Calculated properties

formula; case; functional; remark; distortion energy of the surface on adsorption [eV]; adsorbate-surface interaction energy E_int at the adsorbed geometry [eV]; nonlocal dispersion contribution to the adsorption energy [eV]; change in zero-point energy upon adsorption [eV]; highest normal-mode wavenumber of the adsorbate in the harmonic approximation [cm^-1]
atomic F adsorbed on α-cristobalite SiO2(101) with 2.4 OSiMe3 and 2.4 OH per nm²; coverage 0.61 per nm²; r²SCAN+rVV10; "distant slab atoms move, so it may depend on the cell's size; one of several forms of this termination; at best metastable, as a reacted form is lower in r2SCAN+rVV10"; 3.49; -4.82; -0.10; 0.07; 676